First-principles data

Task: estimate the DFT (PBEsol) result for Hf₀.₅Zr₀.₅O₂:Al,Ta (12.5 and 12.5 cat%, respectively) in the monoclinic P21/c phase (stress-free, one quasi-random Hf12Zr12Al4Ta4O64 cell).
Answer: mean static permittivity (at fixed strain) 20.2, lowest principal static permittivity (at fixed strain) 16.9, middle principal static permittivity (at fixed strain) 21.0 and highest principal static permittivity (at fixed strain) 22.7